Calculated properties

1. substrate-free HfO2 film 8 cation layers thick, cut parallel to the (-101) plane of the monoclinic P21/c crystal, per face and per 35 Å² cell: 2 O exchanged, each for 2 F: r2SCAN+rVV10 (remark: not checked against measurements) surface stress f_xx (x along the 5.18 Å cell edge, tensile > 0) -0.99 N/m, surface stress component perpendicular to the 5.18 Å axis (positive in tension) -1.03 N/m, magnitude of the shear component of the surface stress along the 5.18 Å axis 0.00 N/m